r²SCAN gives Zr3Al5 (Pmmm) a ΔE_f of -0.52 eV per atom.
r²SCAN predicts that hexagonal InPt2Sc (P6_3/mmc, hexagonal) has a ΔE_f of -0.94 eV per atom.
r²SCAN gives orthorhombic CoLaRu (Imma, orthorhombic) a ΔE_f of -0.09 eV per atom.
r²SCAN gives tetragonal CeGeOZn (P4/nmm, tetragonal) a ΔE_f of -1.77 eV per atom.
r²SCAN predicts that tetragonal InTi3Zn2 (P4/mmm, tetragonal) has a ΔE_f of -0.26 eV per atom.
r²SCAN predicts that CaPtCd (Pnma) has a ΔE_f of -0.79 eV per atom.
r²SCAN+rVV10 predicts that monoclinic Ba4Pt (P2/m, monoclinic) has a ΔE_f of -0.44 eV per atom.
r²SCAN predicts that triclinic B10Ca5O30Sn4Ti (P-1, triclinic) has a ΔE_f of -2.71 eV per atom.